Nb4C3 (R3m), (11-20) surface, film 4.7 angstroms in thickness by GGA-PBE → electron work function 3.8 eV
B20 PtAl (P213), (001) surface, 4.9 Å film by r²SCAN → electron work function 4.8 eV
rock-salt InN (Fm-3m), (110) surface, 9.8 Å film by GGA-PBE → electron work function 4.3 eV
niobium carbide, film, in (001) orientation,, t ≈ 9 Å, outermost Nb atoms replaced with Cr by LDA → electron work function 5.0 eV
theta-TaN (P-6m2), (11-20) surface, 10.2 Å film by GGA-PBE → electron work function 4.1 eV; vs measured: TaN (phase not stated): work function 4.3 eV (film, approximate, gate metal)
Mg3Sn (Pm-3m), (111) surface, 10.3 Å film by revPBE+D3(BJ) → electron work function 4.0 eV
CuIn4 (Ccce), (110) surface, film 8.2 angstroms in thickness by GGA-PBEsol → electron work function 4.0 eV
TiZrNTe2 (R3m), 2D sheet, 2L by LDA (remark: doubtful) → electron work function 4.6 eV
L12 PdPt3, (111) surface, film 4.6 angstroms in thickness by GGA-PBEsol → electron work function 5.7 eV
Hf2Ti2CN3 (R-3m), (11-20) surface, film 6.3 angstroms in thickness by optB88-vdW → electron work function 3.7 eV
CoNiSi4 (P4/mmm), (101) surface, film 6.2 angstroms in thickness by WC → electron work function 5.0 eV
TaMo3Se8 (Cm), 2D sheet, 2L by LDA → electron work function 5.6 eV
MnP-type NiSi (Pnma), (100) surface, 5.2 Å film by GGA-PBE → electron work function 4.9 eV; vs measured: NiSi (Pnma): work function 4.84 eV (approximate value)
Nb2Cr2CN (P4mm), (110) surface, 6.4 Å film by GGA-PBEsol (remark: doubtful) → electron work function 4.1 eV
HfZrSe2Te2 (Cm), 2D sheet, 2L by PBE+D3(BJ) (remark: doubtful) → electron work function 4.9 eV
MnZn3 (P6_3/mmc), (0001) surface, film 6.5 angstroms in thickness by GGA-PBE → electron work function 4.4 eV
MgAg3, film, in (111) orientation,, thickness ≈ 9 Å by GGA-PBEsol → electron work function 4.4 eV
iron diantimonide, film, in (001) orientation,, t ≈ 8 Å, outermost Fe atoms replaced with Co by GGA-PBE → electron work function 4.4 eV
NiAl5 (P2/m), (001) surface, film 12.9 angstroms in thickness by r2SCAN+rVV10 (remark: doubtful: the cells may differ in a second way, such as a distortion that only some of them made, so their differences needn't come from the stated change) → electron work function 4.1 eV
TaVN2 (P-6m2), (11-20) surface, film 5.7 angstroms in thickness by GGA-PBEsol → electron work function 3.9 eV
TiCoNi2Al2 (Amm2), (010) surface, 4.0 Å film by GGA-PBEsol → electron work function 4.4 eV
hcp Cd (P63/mmc), (10-10) surface, 15.2 Å film by r2SCAN+rVV10 → electron work function 4.1 eV; vs measured: Cd (P63/mmc): work function 4.1 eV (average value)
fluorite-type PtSn2 (Fm-3m), (111) surface, film 15.1 angstroms in thickness by LDA → electron work function 4.3 eV
ZrPtSi (Pnma), (001) surface, film 7.5 angstroms in thickness by GGA-PBEsol → electron work function 4.0 eV